Computed values

Formula & Symmetry & System & Theory & Result \\
\hline
α-cristobalite-like CO2 & P41212 & (001) surface, 8.5 Å film & B3LYP & ionisation energy 10.70 eV \\
SnSi2Ge3 & P3m1 & neutral Sn vacancy, 24-atom cell, from the pure elements & PET-OMat-S (machine-learned potential) & energy of formation 1.60 eV \\
Ge4Se3Te & - & Al substituting for Ge (next to 2 Se and 1 Te) in a sheet, 1 in 16 & PBEsol & mean distance between the dopant and its 3 nearest neighbours 2.646 angstrom; ΔA_atom/A_atom -1.052 % \\
C₂GaNb & P6₃mc, #186 & - & PBEsol & calculated E_g 0.27 eV \\